ωB97X-D3(BJ) predicts that gaseous FeCpMe(CO)2⁺ (doublet, cation of: dicarbonyl(cyclopentadienyl)(methyl)iron) has a net atomic charge of iron in the Hirshfeld scheme of 0.17 e, a Hirshfeld partial charge on the cyclopentadienyl (Cp) ligand of 0.44 e, a Hirshfeld charge of the methyl ligand of 0.00 e, a least positive net Hirshfeld charge on one coordinated CO of 0.18 e, a most positive stockholder (Hirshfeld) charge on a single carbon monoxide ligand of 0.20 e and a Fe Hirshfeld spin population of 1.03.